Ge3Si3N8 in #6, C dopant on a N site (site 4 of 8), substituted fraction x = 1/16; DFT-PBEsol; net spin moment of the cell 1 μB; largest spin moment on one atom 0.242 μB
MgZnSe2 in #160, P dopant on a Se site (next to 3 Mg and 1 Zn), 12.5% P doping; DFT-PBEsol (remark: doubtful); net spin moment of the cell 0.457 μB; largest spin moment on one atom 0.122 μB
PbZnSSe in P3m1, Al substituting for Pb (3-fold site), 12.5% Al; HSEsol (remark: doubtful); net spin moment of the cell 0.000 μB; largest spin moment on one atom 0.000 μB
ScYO3 in #161, neutral vacant Sc site, 30-atom host supercell; DFT-PBEsol; net spin moment of the cell 2.999 μB; largest spin moment on one atom 0.473 μB
La4MgOS6 in P63mc, Bi substituting for Mg, 1 in 4; DFT-PBE; net spin moment of the cell 1 μB; largest spin moment on one atom 0.148 μB
MgZnO2 in P-4m2, neutral Mg vacancy, 32-atom cell; DFT-PBEsol; net spin moment of the cell 2 μB; largest spin moment on one atom 0.257 μB
InGa2As3 in #156, neutral Ga-on-As antisite (site 3 of 6), 36-atom host supercell; PBE+D3 (remark: doubtful: the moment doesn't fit the electron count, so bands are partly filled on this k-mesh); net spin moment of the cell 1.52 μB; largest spin moment on one atom 0.285 μB
TiMnO3 in R3c, neutral Mn vacancy, 40-atom cell; WC; net spin moment of the cell 3 μB; largest spin moment on one atom 3.758 μB
perovskite KMgF3 in Pm-3m, Sb substituting for Mg, 1 in 8; DFT-PBEsol; net spin moment of the cell 0.999 μB; largest spin moment on one atom 0.307 μB
Sc3InN4 in I4/mmm, Hg substituting for In, 1 in 4; DFT-PBEsol (remark: doubtful); net spin moment of the cell 0.231 μB; largest spin moment on one atom 0.045 μB
w-boron nitride in #186, Hg dopant on a B site, substituted fraction x = 1/18; PBE+D3; net spin moment of the cell 0.999 μB; largest spin moment on one atom 0.153 μB
In3P2As in P3m1, Cd substituting for In (next to 3 As and 1 P), 1 in 12; DFT-PBEsol (remark: doubtful); net spin moment of the cell 0.210 μB; largest spin moment on one atom 0.047 μB
InAl2N3 in #156, neutral vacant Al site (site 4 of 4), 48-atom host supercell; WC (remark: doubtful: the moment doesn't fit the electron count, so bands are partly filled on this k-mesh); net spin moment of the cell 2.083 μB; largest spin moment on one atom 0.210 μB
MgZn2O3 in P3m1, neutral Mg vacancy (site 2 of 2), 36-atom cell; optB86b-vdW (remark: doubtful: the moment doesn't fit the electron count, so bands are partly filled on this k-mesh); net spin moment of the cell 1.753 μB; largest spin moment on one atom 0.280 μB
ScInCS in #156, neutral vacant In site, 36-atom host supercell; DFT-r2SCAN; net spin moment of the cell 1 μB; largest spin moment on one atom 0.125 μB
LaYAlGaO6 in #146, Zn dopant on an Al site, substituted fraction x = 1/4; DFT-PBE (remark: doubtful: the moment doesn't fit the electron count, so bands are partly filled on this k-mesh); net spin moment of the cell 0.852 μB; largest spin moment on one atom 0.082 μB
LaYO3 in P3m1, neutral Y vacancy, 30-atom cell; DFT-PBE; net spin moment of the cell 3 μB; largest spin moment on one atom 0.383 μB
wurtzite indium nitride, Hg dopant on an In site, substituted fraction x = 1/18; revPBE+D3(BJ) (remark: doubtful: the moment doesn't fit the electron count, so bands are partly filled on this k-mesh); net spin moment of the cell 0.845 μB; largest spin moment on one atom 0.158 μB
Cd3SeTe2 in Cm, Sb substituting for Se, 1 in 5; DFT-HSE06 (remark: doubtful); net spin moment of the cell 1 μB
ZrO2 (zirconium dioxide) in #68, N dopant on an O site, 25% N doping, -3.6% biaxial strain in the (110) plane; DFT-PBE; net spin moment of the cell 0.982 μB; largest spin moment on one atom 0.526 μB
Ba2OI2 in #72, Se dopant on an I site, 25% Se doping; SCAN; net spin moment of the cell 1 μB; largest spin moment on one atom 0.469 μB
MoSSe in P-6m2, Sc substituting for Mo (next to 6 S), 1 in 8; rev-vdW-DF2 (remark: doubtful: the moment doesn't fit the electron count, so bands are partly filled on this k-mesh); net spin moment of the cell 0.805 μB; largest spin moment on one atom 0.145 μB
Ga2PAs in P-4m2, neutral P vacancy, 32-atom cell; revPBE (remark: doubtful); net spin moment of the cell 0.333 μB; largest spin moment on one atom 0.067 μB
zinc blende ZnS, neutral interstitial H, 32-atom host supercell; mBJ; net spin moment of the cell 1 μB; largest spin moment on one atom 0.311 μB